With MACE-MPA-0+D3(BJ) (machine-learned potential), we obtain for GaAl2P3 [Imm2] a polycrystalline shear modulus in the Voigt-Reuss-Hill approximation of 42.50 GPa and a polycrystalline Young's modulus (Hill) of 111.1 GPa. With PET-OMat-S (machine-learned potential), we obtain for Pt6NiPdSi8 [Cm] a polycrystalline shear modulus in the Voigt-Reuss-Hill approximation of 63.20 GPa, a polycrystalline Young's modulus (Hill) of 168.4 GPa, a maximum zone-centre vibrational frequency of the computational cell of 415.9 1/cm and an alloy formation enthalpy from the Pm parent compounds Pt<sub>3</sub>NiSi<sub>4</sub> and Pt<sub>3</sub>PdSi<sub>4</sub> of 2.008 meV/atom. With MEAM (force field), we obtain for Al<sub>2</sub>NiCo [P2<sub>1</sub>, No. 4] a polycrystalline shear modulus in the Voigt-Reuss-Hill approximation of 53.14 GPa, a polycrystalline Young's modulus (Hill) of 141.7 GPa, a Poisson's ratio (Hill) of 0.333, a polycrystalline P-wave velocity of 6.096 km/s, a polycrystalline shear wave velocity of 3.050 km/s and a Θ<sub>D</sub> (elastic) of 439.2 K. Calculations on Ga<sub>3</sub>ScO<sub>6</sub> [R-3, No. 148] with PBEsol yield a polycrystalline shear modulus in the Voigt-Reuss-Hill approximation of 84.27 GPa, a polycrystalline Young's modulus (Hill) of 217.3 GPa, an elastic tensor component C<sub>11</sub> of 352.4 GPa, an elastic tensor component C<sub>12</sub> of 140.4 GPa, an elastic tensor component C<sub>13</sub> of 87.16 GPa and an elastic tensor component C<sub>33</sub> of 249.4 GPa. With MACE-MPA-0 (machine-learned potential), we obtain for ordered Rb<sub>0.5</sub>K<sub>0.5</sub>Sn<sub>4</sub>P<sub>3</sub>O<sub>12</sub> [R3, No. 146] a polycrystalline shear modulus in the Voigt-Reuss-Hill approximation of 13.51 GPa, a polycrystalline Young's modulus (Hill) of 31.17 GPa, a maximum zone-centre vibrational frequency of the computational cell of 963.0 1/cm, an alloy formation enthalpy from the R3c parent compounds KSn<sub>4</sub>P<sub>3</sub>O<sub>12</sub> and RbSn<sub>4</sub>P<sub>3</sub>O<sub>12</sub> of 0.554 meV/atom, a Poisson's ratio (Hill) of 0.154 and a polycrystalline P-wave velocity of 3.012 km/s. With MACE-MPA-0+D3(BJ) (machine-learned potential), we obtain for InGa2Al3As4P2 [P1] a polycrystalline shear modulus in the Voigt-Reuss-Hill approximation of 36.80 GPa, a polycrystalline Young's modulus (Hill) of 96.22 GPa, a maximum zone-centre vibrational frequency of the computational cell of 410.7 1/cm, an alloy formation enthalpy from the Cm parent compounds InGa<sub>2</sub>Al<sub>3</sub>P<sub>6</sub> and InGa<sub>2</sub>Al<sub>3</sub>As<sub>6</sub> of -4.781 meV/atom, a Poisson's ratio (Hill) of 0.307 and a H<sub>V</sub> (empirical estimate) of 5.557 GPa. With MACE-MPA-0 (machine-learned potential), we obtain for AuSbTe<sub>2</sub> [R3m, No. 160] a polycrystalline shear modulus in the Voigt-Reuss-Hill approximation of 12.51 GPa, a polycrystalline Young's modulus (Hill) of 31.82 GPa, an elastic tensor component C<sub>11</sub> of 55.77 GPa, an elastic tensor component C<sub>12</sub> of 18.57 GPa, an elastic tensor component C<sub>13</sub> of 12.86 GPa and an elastic tensor component C<sub>33</sub> of 25.78 GPa. With PET-MAD-S 1.6 (machine-learned potential), we obtain for AlGaInScS<sub>6</sub> [Cm, No. 8] a polycrystalline shear modulus in the Voigt-Reuss-Hill approximation of 19.85 GPa, a polycrystalline Young's modulus (Hill) of 50.03 GPa and a maximum zone-centre vibrational frequency of the computational cell of 457.2 1/cm. Calculations on FeRuZr<sub>2</sub>Se<sub>2</sub> [R3m, No. 160] with PET-OMat-S (machine-learned potential) yield a polycrystalline shear modulus in the Voigt-Reuss-Hill approximation of 71.96 GPa, a polycrystalline Young's modulus (Hill) of 178.6 GPa, an elastic tensor component C<sub>11</sub> of 200.3 GPa, an elastic tensor component C<sub>12</sub> of 70.62 GPa, an elastic tensor component C<sub>13</sub> of 66.90 GPa and an elastic tensor component C<sub>33</sub> of 225.2 GPa. With MACE-MPA-0 (machine-learned potential), we obtain for ordered Hf<sub>0.5</sub>Zr<sub>0.5</sub>Si<sub>0.5</sub>Ge<sub>0.5</sub>O<sub>4</sub> [I-4, No. 82] a polycrystalline shear modulus in the Voigt-Reuss-Hill approximation of 90.69 GPa, a polycrystalline Young's modulus (Hill) of 238.8 GPa, an elastic tensor component C<sub>11</sub> of 389.3 GPa, an elastic tensor component C<sub>12</sub> of 165.6 GPa, an elastic tensor component C<sub>13</sub> of 142.1 GPa and an elastic tensor component C<sub>33</sub> of 298.1 GPa. Calculations on InAl2N3 [Cmc21] with PBEsol yield a polycrystalline shear modulus in the Voigt-Reuss-Hill approximation of 87.36 GPa, a polycrystalline Young's modulus (Hill) of 224.9 GPa, a Poisson's ratio (Hill) of 0.287, a H<sub>V</sub> (empirical estimate) of 13.19 GPa, a polycrystalline P-wave velocity of 7.750 km/s and a polycrystalline shear wave velocity of 4.235 km/s. Calculations on SnSi<sub>2</sub>Ge<sub>3</sub> [P3m1, No. 156] with PET-OMat-S (machine-learned potential) yield a polycrystalline shear modulus in the Voigt-Reuss-Hill approximation of 38.86 GPa, a polycrystalline Young's modulus (Hill) of 95.63 GPa, an elastic tensor component C<sub>11</sub> of 113.8 GPa, an elastic tensor component C<sub>12</sub> of 31.99 GPa, an elastic tensor component C<sub>13</sub> of 28.08 GPa and an elastic tensor component C<sub>33</sub> of 129.2 GPa. With PET-OMAD-S (machine-learned potential), we obtain for BaSnGe2 [Cmcm] a polycrystalline shear modulus in the Voigt-Reuss-Hill approximation of 18.61 GPa, a polycrystalline Young's modulus (Hill) of 47.59 GPa, a maximum zone-centre vibrational frequency of the computational cell of 179.2 1/cm, an alloy formation enthalpy from the P63/mmc parent compounds BaSn<sub>3</sub> and BaGe<sub>3</sub> of 29.28 meV/atom, a Poisson's ratio (Hill) of 0.278 and a polycrystalline P-wave velocity of 3.117 km/s. With PET-MAD-S 1.6+D3(BJ) (machine-learned potential), we obtain for Zr<sub>4</sub>Sn<sub>3</sub>HfS<sub>16</sub> [C2/m, No. 12] a polycrystalline shear modulus in the Voigt-Reuss-Hill approximation of 21.32 GPa, a polycrystalline Young's modulus (Hill) of 53.06 GPa, a maximum zone-centre vibrational frequency of the computational cell of 341.6 1/cm, an alloy formation enthalpy from the P2/m parent compounds HfZrS<sub>4</sub> and SnZrS<sub>4</sub> of 3.251 meV/atom and a Poisson's ratio (Hill) of 0.244. Calculations on ordered In<sub>0.5</sub>Ga<sub>0.5</sub>N [P-4m2, No. 115] with PET-MAD-S 1.6 (machine-learned potential) yield a polycrystalline shear modulus in the Voigt-Reuss-Hill approximation of 77.26 GPa, a polycrystalline Young's modulus (Hill) of 199.7 GPa, an alloy formation enthalpy from the F-43m parent compounds GaN and InN of 49.67 meV/atom, a Poisson's ratio (Hill) of 0.293, a polycrystalline P-wave velocity of 6.317 km/s and a polycrystalline shear wave velocity of 3.421 km/s. With SevenNet-0 (machine-learned potential), we obtain for ZnGePAs [R3m, No. 160] a polycrystalline shear modulus in the Voigt-Reuss-Hill approximation of 12.69 GPa, a polycrystalline Young's modulus (Hill) of 35.47 GPa, an elastic tensor component C<sub>11</sub> of 65.00 GPa, an elastic tensor component C<sub>12</sub> of 49.68 GPa, an elastic tensor component C<sub>13</sub> of 47.60 GPa and an elastic tensor component C<sub>33</sub> of 115.9 GPa. Calculations on SnGeS2Se2 [C2/m] with PET-MAD-S 1.6+D3(BJ) (machine-learned potential) yield a polycrystalline shear modulus in the Voigt-Reuss-Hill approximation of 20.27 GPa, a polycrystalline Young's modulus (Hill) of 51.70 GPa and a Poisson's ratio (Hill) of 0.275. Calculations on Ga<sub>2</sub>HgTe<sub>4</sub> [I-42m, No. 121] with PBEsol yield a polycrystalline shear modulus in the Voigt-Reuss-Hill approximation of 16.35 GPa, a polycrystalline Young's modulus (Hill) of 42.12 GPa, an elastic tensor component C<sub>11</sub> of 52.62 GPa, an elastic tensor component C<sub>12</sub> of 36.44 GPa, an elastic tensor component C<sub>13</sub> of 21.87 GPa and an elastic tensor component C<sub>33</sub> of 40.99 GPa. Calculations on ordered Sn<sub>0.5</sub>Si<sub>0.25</sub>Ge<sub>0.25</sub> [Imm2, No. 44] with PET-OMat-S (machine-learned potential) yield a polycrystalline shear modulus in the Voigt-Reuss-Hill approximation of 31.49 GPa, a polycrystalline Young's modulus (Hill) of 77.93 GPa, a maximum zone-centre vibrational frequency of the computational cell of 339.4 1/cm, an alloy formation enthalpy from the Imm2 parent compounds SnGe and SnSi of 1.987 meV/atom, a Poisson's ratio (Hill) of 0.238 and a H<sub>V</sub> (empirical estimate) of 4.754 GPa. With PET-OMat-S (machine-learned potential), we obtain for IrCo<sub>3</sub>Ti<sub>4</sub>Sb<sub>4</sub> [P-43m, No. 215] a polycrystalline shear modulus in the Voigt-Reuss-Hill approximation of 69.83 GPa, a polycrystalline Young's modulus (Hill) of 178.3 GPa, a maximum zone-centre vibrational frequency of the computational cell of 298.1 1/cm, an alloy formation enthalpy from the F-43m parent compounds TiCoSb and TiIrSb of 12.77 meV/atom, a Poisson's ratio (Hill) of 0.277 and a polycrystalline P-wave velocity of 5.263 km/s. Calculations on ordered ZnS<sub>0.8</sub>Te<sub>0.2</sub> [I-4m2, No. 119] with SevenNet-l3i5 (machine-learned potential) yield a polycrystalline shear modulus in the Voigt-Reuss-Hill approximation of 23.82 GPa, a polycrystalline Young's modulus (Hill) of 63.56 GPa, an elastic tensor component C<sub>11</sub> of 99.70 GPa, an elastic tensor component C<sub>12</sub> of 35.64 GPa, an elastic tensor component C<sub>13</sub> of 54.47 GPa and an elastic tensor component C<sub>33</sub> of 87.71 GPa. With PET-MAD-S 1.6+D3(BJ) (machine-learned potential), we obtain for ordered In<sub>0.5</sub>Ga<sub>0.5</sub>S<sub>0.5</sub>Se<sub>0.5</sub> [Cm, No. 8] a polycrystalline shear modulus in the Voigt-Reuss-Hill approximation of 17.35 GPa, a polycrystalline Young's modulus (Hill) of 44.15 GPa and a Poisson's ratio (Hill) of 0.272. Calculations on In<sub>4</sub>CuAg [I422, No. 97] with PET-MAD-S 1.6 (machine-learned potential) yield a polycrystalline shear modulus in the Voigt-Reuss-Hill approximation of 14.00 GPa, a polycrystalline Young's modulus (Hill) of 38.99 GPa, an elastic tensor component C<sub>11</sub> of 84.65 GPa, an elastic tensor component C<sub>12</sub> of 45.84 GPa, an elastic tensor component C<sub>13</sub> of 48.14 GPa and an elastic tensor component C<sub>33</sub> of 90.08 GPa. Calculations on VMnCS [P3m1, No. 156] with PET-OMat-S (machine-learned potential) yield a polycrystalline shear modulus in the Voigt-Reuss-Hill approximation of 84.71 GPa, a polycrystalline Young's modulus (Hill) of 218.9 GPa, an elastic tensor component C<sub>11</sub> of 313.8 GPa, an elastic tensor component C<sub>12</sub> of 84.79 GPa, an elastic tensor component C<sub>13</sub> of 110.1 GPa and an elastic tensor component C<sub>33</sub> of 349.3 GPa. Calculations on ordered Ga<sub>0.5</sub>Al<sub>0.5</sub>Sb<sub>0.75</sub>As<sub>0.25</sub> [Cm, No. 8] with SevenNet-0+D3(BJ) (machine-learned potential) yield a polycrystalline shear modulus in the Voigt-Reuss-Hill approximation of 17.69 GPa, a polycrystalline Young's modulus (Hill) of 47.71 GPa, a maximum zone-centre vibrational frequency of the computational cell of 310.5 1/cm and an alloy formation enthalpy from the Cm parent compounds GaAlSb<sub>2</sub> and GaAlAs<sub>2</sub> of 11.86 meV/atom. With SevenNet-l3i5 (machine-learned potential), we obtain for Sc<sub>4</sub>O<sub>3</sub>S<sub>3</sub> [R32, No. 155] a polycrystalline shear modulus in the Voigt-Reuss-Hill approximation of 37.01 GPa, a polycrystalline Young's modulus (Hill) of 98.98 GPa, an elastic tensor component C<sub>11</sub> of 162.4 GPa, an elastic tensor component C<sub>12</sub> of 104.5 GPa, an elastic tensor component C<sub>13</sub> of 64.78 GPa and an elastic tensor component C<sub>33</sub> of 134.3 GPa. Calculations on CdHg2ZnS4 [Cm] with MACE-MPA-0 (machine-learned potential) yield a polycrystalline shear modulus in the Voigt-Reuss-Hill approximation of 17.64 GPa and a polycrystalline Young's modulus (Hill) of 47.59 GPa. Calculations on GaIn<sub>5</sub>Se<sub>5</sub>S [Cm, No. 8] with PET-OMat-S+D3(BJ) (machine-learned potential) yield a polycrystalline shear modulus in the Voigt-Reuss-Hill approximation of 16.06 GPa, a polycrystalline Young's modulus (Hill) of 40.56 GPa and a Poisson's ratio (Hill) of 0.263. Calculations on YSc2InN4 [I-4m2] with PET-OMat-S (machine-learned potential) yield a polycrystalline shear modulus in the Voigt-Reuss-Hill approximation of 112.4 GPa, a polycrystalline Young's modulus (Hill) of 275.3 GPa, an elastic tensor component C<sub>11</sub> of 293.8 GPa, an elastic tensor component C<sub>12</sub> of 96.64 GPa, an elastic tensor component C<sub>13</sub> of 105.1 GPa and an elastic tensor component C<sub>33</sub> of 299.9 GPa. With PET-OMat-S (machine-learned potential), we obtain for V<sub>3</sub>WNb<sub>2</sub>C<sub>3</sub> [R3, No. 146] a polycrystalline shear modulus in the Voigt-Reuss-Hill approximation of 97.35 GPa, a polycrystalline Young's modulus (Hill) of 255.0 GPa, a maximum zone-centre vibrational frequency of the computational cell of 680.2 1/cm, an alloy formation enthalpy from the P3m1 parent compounds NbVC and WVC of -8.970 meV/atom, a Poisson's ratio (Hill) of 0.310 and a polycrystalline P-wave velocity of 6.499 km/s. Calculations on CsSrCl3 [Cmcm] with PBE yield a polycrystalline shear modulus in the Voigt-Reuss-Hill approximation of 7.52 GPa, a polycrystalline Young's modulus (Hill) of 19.68 GPa, a Poisson's ratio (Hill) of 0.308, a polycrystalline P-wave velocity of 2.985 km/s, a polycrystalline shear wave velocity of 1.571 km/s and a Θ<sub>D</sub> (elastic) of 159.0 K. Calculations on Sc<sub>2</sub>YN<sub>3</sub> [P4/mmm, No. 123] with MACE-MPA-0 (machine-learned potential) yield a polycrystalline shear modulus in the Voigt-Reuss-Hill approximation of 147.9 GPa, a polycrystalline Young's modulus (Hill) of 351.3 GPa, an elastic tensor component C<sub>11</sub> of 387.1 GPa, an elastic tensor component C<sub>12</sub> of 75.58 GPa, an elastic tensor component C<sub>13</sub> of 96.39 GPa and an elastic tensor component C<sub>33</sub> of 377.1 GPa.